Compound	Space group	Case	Theory	Result	observed
TiCrF5	Immm	-	DFT-HSE06	total magnetic moment per atom 0.71 μB/atom	TiCrF5 (phase not stated): saturation moment per atom 0.243 μB (4.2 K)
ditantalum boride	I4/mcm	+4.5% equibiaxial strain in (001), other strain components zero	DFT (LDA)	calculated energy gap 0.00 eV	unstrained Ta2B (C16 (Al2Cu type), I4/mcm): band gap 0 eV (a metal, no gap)
Cu2Ca2AsSb	P-6m2	-	DFT-r2SCAN	mean density of states in a window of roughly ±0.4 eV centred on E_F 0.214 states/eV per atom	-
SrLa2Te2F4	I4/mmm	-	OFR2	volume 20.5 Å³/atom	-